Computed values

Q: What does ωB97X-D3(BJ) give for the product complex of the gas-phase reaction Ru(cyclo[CHCHCHCHN])(EtCp) + SiH(NH2)3 → RuH(EtCp) + Si(NH2)3(cyclo[NCHCHCHCH]) (singlet; second reactant: a molecular model of a hydride on nitride; surface modeled: silicon nitride)?
A: The Ru–N separation for the bond that undergoes scission in the reaction is 3.05 Å, the Mayer bond index of the Ru-N bond that the reaction cleaves is 0.02, the Si–H separation for the bond that undergoes scission in the reaction is 3.14 Å, the Mayer bond index of the Si-H bond that the reaction cleaves is 0.02, the Ru–H distance (bond formed in the reaction) is 1.62 Å and the Mayer bond order of the Ru–H bond formed in the reaction is 0.83.

Q: What does ωB97X-V give for the gas-phase reaction Ru(C2H5)Cp(CO)2 + Si(NH2)4 → Ru(NHSi(NH2)3)(C2H5)(CO)2 + CpH (second reactant: a molecular model of an amino group; surface modeled: silicon nitride) (remark: the new group bends back onto the metal, which a surface may not allow)?
A: The Ru-N distance (new bond, first product) is 2.02 Å, the Ru-N Mayer BO (bond formed, product 1) is 0.63 and the q_Ru (Hirshfeld, product 1) is 0.37 e.

Q: What does ωB97X-D3(BJ) give for the product complex of the gas-phase oxygen transfer Ru(PhEt) + N2O → RuO(PhEt) + N2 (triplet; PhEt: ethylbenzene)?
A: The r_Ru–N (extra reactant–reactant bond) is 2.07 Å, the Mayer bond order of the additional Ru–N bond between the two reactants is 0.40, the net charge of the first reactant fragment from Hirshfeld population analysis is 0.36 e and the excess of spin-up over spin-down electrons on the first reactant's atoms is 1.13.

Q: What does ωB97X-D3(BJ) give for the transition state of the gas-phase reaction Ru(cyclo[CHCHCHCHN])(EtCp) + SiH(NH2)3 → RuH(EtCp) + Si(NH2)3(cyclo[NCHCHCHCH]) (singlet path; second reactant: a molecular model of a hydride on nitride; surface modeled: silicon nitride) (remark: another of the model's groups binds in the highest saddle, which may lie too low)?
A: The length of the Ru-N bond being cleaved is 2.20 Å, the order of the breaking ruthenium-nitrogen bond from Mayer analysis is 0.26, the length of the Si-H bond being cleaved is 1.76 Å, the order of the breaking silicon-hydrogen bond from Mayer analysis is 0.49, the r(Ru–H) for the bond being formed is 1.69 Å and the Ru–H Mayer bond order (forming bond) is 0.44.